First-principles data

## LGS in P3, no. 143
r2SCAN (on a learned potential's structures, which DFT didn't relax again where its forces were small, with any size correction from that potential's own relaxations) results
remark: here with no correction for the supercell's size
3D migration barrier of interstitial H: 0.969 eV

## La2ZnTiO6 in P21/c
r2SCAN (on a learned potential's structures, which DFT didn't relax again where its forces were small, with any size correction from that potential's own relaxations) results
3D migration barrier of interstitial H: 0.439 eV

## Nd1 O3 V1 in P2$_1$/m, no. 11
r2SCAN+U (on a learned potential's structures, which DFT didn't relax again where its forces were small, with any size correction from that potential's own relaxations) results
3D migration barrier of interstitial H: 0.566 eV

## dolomite-type CaSn(BO$_3$)$_2$, ion: H, by: interstitial, directions: 3
r2SCAN (on a learned potential's structures, which DFT didn't relax again where its forces were small, with any size correction from that potential's own relaxations) results
3D migration barrier of interstitial H: 0.919 eV

## GaAl3O6 in R-3
r2SCAN (on a learned potential's structures, which DFT didn't relax again where its forces were small, with any size correction from that potential's own relaxations) results
3D migration barrier of interstitial H: 1.073 eV

## In6WO12 in R-3
r2SCAN (on a learned potential's structures, which DFT didn't relax again where its forces were small, with any size correction from that potential's own relaxations) results
3D migration barrier of interstitial H: 0.802 eV

## Gd2 O4 Sr1 in Pnma, no. 62
r2SCAN (on a learned potential's structures, which DFT didn't relax again where its forces were small, with any size correction from that potential's own relaxations) results
remark: here with no correction for the supercell's size
3D migration barrier of interstitial H: 0.974 eV

## double perovskite Sr$_2$ZnUO$_6$
r2SCAN (on a learned potential's structures, which DFT didn't relax again where its forces were small, with any size correction from that potential's own relaxations) results
remark: here with no correction for the supercell's size
3D migration barrier of interstitial H: 0.302 eV